First-principles data

Q: What does r²SCAN+rVV10 with HSE06 band edges give for a cubic cadmium selenide (110)/rhombohedral lanthanum aluminate (11-20) stack?
A: The valence band offset (film relative to the substrate) is 1.83 eV and the conduction band offset (film relative to the substrate) is -2.02 eV.

Task: estimate the r²SCAN with HSE06 band edges result for the nickel antimonide/boron phosphide (110) interface (remark: this method failed a lab check: a barrier's change between two contacts on one III–V crystal; this method failed a lab check: a barrier's change between two nitrides or other such compounds on Si or Ge).
Answer: n-SBH 1.02 eV and p-SBH 0.929 eV